Computed values

Ba2Sr4Bi3O2 (space group I4/mmm)
functional: GGA-PBEsol
bulk modulus: 37 GPa

SrPdRuGe2 (space group I-4m2, #119)
functional: PET-MAD-S 1.6 (machine-learned potential)
bulk modulus: 75 GPa

barium orthostannate (space group Ama2, #40)
functional: rigid-ion Morse (force field)
remark: doubtful: it relaxed to a cell whose proportions differ from the given one's by over 8%
bulk modulus: 44 GPa

Fe3Pd4Ni2 (space group C2/m, #12)
functional: EAM (force field)
bulk modulus: 166 GPa

SrInGaO4 (space group Imma)
functional: GGA-PBEsol
bulk modulus: 132 GPa

Y2Fe2Ga (space group P2/m)
functional: r²SCAN
bulk modulus: 89 GPa

SrLaIn (space group P63/mmc, #194)
functional: PET-MAD-S 1.6 (machine-learned potential)
bulk modulus: 35 GPa

KRb2Tl3I6 (space group C2/m, #12)
functional: PET-OMAD-S (machine-learned potential)
bulk modulus: 15 GPa

VCrIrSi (space group F-43m, #216)
functional: GGA-PBEsol
bulk modulus: 277 GPa

zirconium trisulfide (space group P21/m, #11)
functional: rev-vdW-DF2
bulk modulus: 42 GPa

CsRbHg3Sn2S8 (space group P1, #1)
functional: HSE
remark: doubtful: it relaxed to a cell whose proportions differ from the given one's by over 8%
bulk modulus: 6 GPa

Cd4O2TeSe (space group I-4)
functional: GGA-PBEsol
bulk modulus: 70 GPa

Nb3GeC (space group Cmcm, #63)
functional: PET-OMat-S (machine-learned potential)
bulk modulus: 195 GPa

ordered Hf0.5Ti0.5Au (space group C2/m, #12)
functional: GGA-PBEsol
bulk modulus: 158 GPa

Au3Al3SeS5 (space group Cm, #8)
functional: GGA-PBEsol
bulk modulus: 82 GPa

ZnHg2Te3 (space group Cmc21, #36)
functional: MACE-MPA-0+D3(BJ) (machine-learned potential)
bulk modulus: 43 GPa

Zr2VS4Te2 (space group Cm, #8)
functional: rVV10
bulk modulus: 26 GPa

Cs4ZnCd3As4 (space group I-42m, #121)
functional: PET-OMAD-S (machine-learned potential)
bulk modulus: 21 GPa

Hf3Ru2Ga (space group P4/mmm, #123)
functional: GGA-PBEsol
bulk modulus: 171 GPa

TaTi3Cu3 (space group P6mm, #183)
functional: r²SCAN
bulk modulus: 151 GPa

Rb2KTa3O9 (space group P3m1, #156)
functional: GGA-PBEsol
bulk modulus: 157 GPa

K2AlGaSe4 (space group C2, #5)
functional: r²SCAN
bulk modulus: 17 GPa

YSc2GaC (space group P4/mmm, #123)
functional: r²SCAN
bulk modulus: 98 GPa

IrNi2Ge2Si (space group P4mm, #99)
functional: r²SCAN
bulk modulus: 171 GPa

Mg6Ga5N (space group R-3c)
functional: PET-OMat-S (machine-learned potential)
bulk modulus: 47 GPa

Fe2Pd8Al (space group C2/m)
functional: MACE-MPA-0 (machine-learned potential)
bulk modulus: 157 GPa

Mn2Pt5Zn (space group Pbam, #55)
functional: MACE-MPA-0 (machine-learned potential)
bulk modulus: 217 GPa

Sr2CuGe2 (space group C2/m, #12)
functional: PET-OMat-S (machine-learned potential)
bulk modulus: 43 GPa

Cs2HfBr4ClI (space group I4mm)
functional: r²SCAN
bulk modulus: 11 GPa

Mg5ZnGa4 (space group P4/mmm)
functional: GGA-PBEsol
bulk modulus: 51 GPa

Co8Ga (space group I4/mmm, #139)
functional: GGA-PBEsol
bulk modulus: 225 GPa

Cs2AuP (space group Cmcm, #63)
functional: HSE
bulk modulus: 17 GPa